DFT results

compound	space group	system	functional	N(E) within ~0.4 eV of EF [states/eV per atom]
C1 N1 Nb2	C2/m	-	RPBE	0.375
Pb1 Pd6 Zn1	P4/mmm	point defect Ag_Pb, substituted fraction x = 1/4	PBEsol	0.848